crystal	space group	theory	volume [Å³/atom]
Cd6S5Se	P3m1	MACE-MPA-0 (machine-learned potential)	26.9